KGeTe3 (P-1), (0 0 1) surface plane, 13.0 Å thick film by N12 -> conduction band minimum below the vacuum level 2.91 eV
SrTiN2 (P4/nmm), (1 0 0) surface plane, 17.3 Å thick film by HSE06 -> conduction band minimum below the vacuum level 1.70 eV
TiRuO3 (P21/m), (110) surface, 10.8 Å film by SOGGA -> conduction band minimum below the vacuum level 4.32 eV
In2AlP3 (Cmc21), (1 1 0) surface plane, 11.9 Å thick film by r²SCAN -> conduction band minimum below the vacuum level 3.65 eV
KZnSb (P-6m2), (11-20) surface plane, 6.7 Å thick film by optPBE-vdW -> conduction band minimum below the vacuum level 3.31 eV
BaSrSi (F-43m), (1 1 0) surface plane, 5.5 Å thick film by PBEsol -> conduction band minimum below the vacuum level 2.23 eV
BZO (BaZrO3) (R-3c), (10-10) surface plane, 6.8 Å thick film by HSEsol -> conduction band minimum below the vacuum level 1.26 eV
platinum diselenide (PtSe2) (R-3m), 2D form, layer count 2 by HSE06 -> conduction band minimum below the vacuum level 4.28 eV